trigonal Tl$_2$MoO$_6$ (P-31m) by PET-OMat-S (machine-learned potential) → elastic constant C44 50.37 GPa, Poisson's ratio (Hill average) 0.333, longitudinal speed of sound in a polycrystal 5.099 km/s, transverse speed of sound in a polycrystal 2.549 km/s, elastic Debye temperature 359.8 K
orthorhombic ordered InP$_{0.5}$As$_{0.5}$ (Pmn2$_1$) by r2SCAN+rVV10 → volume 26.8 Å³ per atom
high-temperature clinoenstatite (MgSiO3) (C2/c), +3% biaxial strain in the (001) plane by PBE → energy relative to the unstrained cell 9.886 meV/atom, mean in-plane stress, positive in tension 4.502 GPa
trigonal CdZn$_5$O$_6$ (P3m1), -0.5% biaxial strain parallel to (0001) by HSE06@PBE → calculated smallest direct gap 1.710 eV